Compound & Symmetry & Functional & Remark & Enthalpy of formation [eV/atom] & experiment \\
\hline
trigonal In4NP2Bi & P3m1 & PBEsol & - & 0.11 & - \\
hexagonal Au2SbTe & P-6m2 & r2SCAN & - & 0.05 & - \\
monoclinic Al2BiAsTe4 & P2/m & HSE06 & doubtful: it includes the strain energy of another functional's geometry & -0.05 & - \\
orthorhombic Cu3Al & Pmm2 & MACE-MPA-0 (machine-learned potential) & - & -0.15 & Cu3Al (phase not stated): formation enthalpy -16.8 kcal/mol (298 K) \\
KIrS2 & R-3m & PBEsol & - & -0.78 & - \\
orthorhombic Rb2TaNbS6 & Imm2 & MACE-MPA-0+D3(BJ) (machine-learned potential) & doubtful: it relaxed to a cell whose proportions differ from the given one's by over 8% & -1.08 & - \\
Zr3GeO8 & P-43m & r2SCAN & - & -3.28 & - \\
tetragonal NaAlSnS4 & I-4 & RPA@r²SCAN & - & -1.12 & - \\
tetragonal VFe2Cu & I-4m2 & RPA@PBEsol & doubtful: it includes the strain energy of another functional's geometry & 0.02 & - \\
orthorhombic RuIrNi2Al4 & Pmm2 & HSE06 & doubtful: it includes the strain energy of another functional's geometry & -0.89 & - \\
HfZrTi2Ta4Ge4 & Amm2 & PBEsol & - & -0.58 & - \\
trigonal ScGaAlN3 & P3m1 & LDA & doubtful: it includes the strain energy of another functional's geometry & -1.36 & - \\
rhombohedral strontium hafnate & R-3c & r2SCAN & - & -3.65 & SrHfO3 (Pnma): formation enthalpy -426.26 kcal/mol, or -3.6969 eV/atom (298 K) \\
hexagonal RbAuS & P-6m2 & SCAN+rVV10 & - & -0.77 & - \\
monoclinic Au2Al & C2/m & PET-MAD-S 1.6 (machine-learned potential) & - & -0.27 & Au2Al (γ): formation enthalpy -104.7 kJ/mol \\
Li5Cl4F & R-3m & r2SCAN & - & -2.22 & - \\
trigonal ScGa3Al4N8 & P3m1 & LDA & - & -1.32 & - \\
orthorhombic PtCu2Al3 & Cmmm & HSE06 & doubtful: it includes the strain energy of another functional's geometry & -0.53 & - \\
monoclinic KRbCu2ZrTe4 & P2 & AM05 & doubtful: it includes the strain energy of another functional's geometry & -0.68 & - \\
orthorhombic Sr2CdO3 & Immm & r²SCAN+D3(BJ) & - & -2.45 & - \\
orthorhombic HgP2 & Pna21 & PET-OMAD-S (machine-learned potential) & - & 0.01 & - \\
tetragonal ZnRh2Pt & I4/mmm & OFR2 & doubtful: it includes the strain energy of another functional's geometry & -0.20 & - \\
rhombohedral BaPdHgGa & R3m & r²SCAN+SOC & - & -0.58 & - \\
hexagonal RbBeP & P63/mmc & PBEsol & - & -0.37 & - \\